Ba$_{2}$Ge$_{6}$Te$_{7}$Se (space group Cm) by DFT (r2SCAN) (remark: doubtful: it includes the strain energy of another functional's geometry) -> alloy formation enthalpy from the Pm parent compounds BaGe$_{3}$Se$_{4}$ and BaGe$_{3}$Te$_{4}$ 14.18 meV per atom